Simulation summary

[DFT (r2SCAN)] Hf5RhSb2 (I4/mcm, #140), (101) slab, film 7.3 angstroms in thickness: surface formation energy = 1.61 J m-2
[PET-OMAD-S+D3(BJ) (machine-learned potential)] ScBi3S6 (P21/m), (010) surface, 7.7 Å film: surface formation energy = 0.68 J m-2
[optB88-vdW] Sc5Ru4Rh (P4/mmm, #123), (101) slab, film 9.3 angstroms in thickness (remark: doubtful: it includes the strain energy of another functional's geometry): surface formation energy = 2.44 J m-2
[DFT-PBEsol] CoAl2Si2 (C2/m), (010) surface, 7.3 Å film: surface formation energy = 1.49 J m-2
[DFT-PBEsol] Hf2WSi2 (P4/mbm, #127), (101) slab, film 13.0 angstroms in thickness: surface formation energy = 2.74 J m-2
[hybrid DFT (HSE06)] SrCaZnP2 (Cmc21), (010) surface, 8.0 Å film: surface formation energy = 0.87 J m-2
[DFT (r2SCAN)] orthorhombic perovskite ScAlO3, (100) slab, film 10.4 angstroms in thickness: surface formation energy = 1.82 J m-2
[SevenNet-l3i5 (machine-learned potential)] CaAg2GeSi (I4mm), (100) surface, 4.3 Å film: surface formation energy = 0.80 J m-2